{"compound": "α-In2Se3-like monolayer Ga2Se3", "system": "at -4% biaxial strain, uniform polarization reversal at fixed lattice, starting with the fourfold metal below and sixfold above, s is the path length over all atoms", "method": "r²SCAN+rVV10", "remark": "not checked against measurements", "electric potential of the vacuum above relative to the vacuum below at s = 2.01 Å [V]": -0.22, "electric potential of the vacuum above relative to the vacuum below at s = 2.23 Å [V]": 0.00}